{"compound": "orthorhombic Al3RuNi", "space_group": "No. 65", "system": "SL with (m, n) = (1, 1)", "method": "r²SCAN", "atomic volume [Å³/atom]": 13.1}
{"compound": "trigonal SnInMnMo3C2", "space_group": "No. 156", "system": "SL with (m, n) = (1, 1)", "method": "GGA-PBEsol", "atomic volume [Å³/atom]": 13.8}